Fe3In (space group P6_3/mmc) by PBEsol -> net magnetic moment 1.7 μB/atom
Mn2Zr2CSn2 (space group I4/mmm), in the Mn2Zr2CGe2 lattice by LDA -> net magnetic moment 0.2 μB/atom
InNi7O12 (space group Im-3) by PBEsol -> net magnetic moment 0.0 μB/atom
KSmO2 (space group R-3m) by MS-PBEl -> net magnetic moment 1.2 μB/atom